DFT results

When LiTlPu2O8 (Cmmm) is calculated with r²SCAN shifted to the HSE06 gap, the theoretical absorption onset relative to the band gap is 0.08 eV, the threshold energy for direct absorption of 10 per micrometer is 2.47 eV, the α_dir(589 nm) is 0.00 per μm and the ideal solar cell efficiency for a 0.5 μm thick absorber with direct absorption only is 12.7 %.